DFT results

cleavage of chlorine from surface-bound SiCl₂I, with SiClI and Cl both staying adsorbed, on Mo₃Si(110) terminated by silicon by RPBE//rev-vdW-DF2 => activation barrier relative to the adsorbed reactant 0.37 eV
gas-phase ion-pair formation e⁻ + Rh(acac)(C4H6) → Rh(acac)⁻ + 1,3-C4H6⁺ + e⁻, acac: acetylacetonato, ligand: butadiene by r2SCAN-D4//ωB97X-D3(BJ) (remark: not checked against measurements; a ground state's spin is unsure) => thermochemical threshold E_th(0 K) 11.25 eV